First-principles data

* monoclinic BiAs$_2$InSe$_2$Te$_4$ (Pm, no. 6): r²SCAN+rVV10 mean bond length between the In site and its 6 nearest neighbours 3.035 Å
* monoclinic PbGeIn$_2$F$_{10}$ (C2, no. 5): DFT-PBEsol mean bond length between the In site and its 6 nearest neighbours 2.087 Å
* monoclinic InScGe$_2$O$_7$ (C2, no. 5): DFT-r2SCAN mean bond length between the In site and its 6 nearest neighbours 2.196 Å
* monoclinic In$_2$O$_3$ (indium sesquioxide) (C2/m, no. 12): DFT-r2SCAN mean bond length between the In site and its 6 nearest neighbours 2.222 Å
* monoclinic NaInCr$_2$O$_8$ (C2/m, no. 12): DFT-HSE06 mean bond length between the In site and its 6 nearest neighbours 2.150 Å